Simulation summary

diffusion of the pair of substitutional Zn and a vacancy on Al sites along the Σ3 (112)[1-10] symmetric tilt grain boundary in L12 Al3Sc by DFT-r2SCAN (remark: not checked against measurements) -> segregation energy from the same defect in bulk Al3Sc (negative if bound) -0.44 eV
diffusion of the interstitial O along the coincidence interface of Al3Sc(111) with N-terminated TiN(111), lattices matched 1:4 by surface cells, in-plane rotation 0°, TiN lattice strained to fit by -3.4% and -3.4% by RPBE (remark: the same calculation in r2SCAN missed its lab check; an idealized interface) -> segregation energy from the same defect in bulk Al3Sc (negative if bound) -0.88 eV